Y2HfNbO7 (Cm) by GGA-PBE → average of the 5 shortest interatomic distances from the Nb site 2.013 Å
Sr3Nb2S7 (C2/m) by GGA-PBEsol → average of the 5 shortest interatomic distances from the Nb site 2.384 Å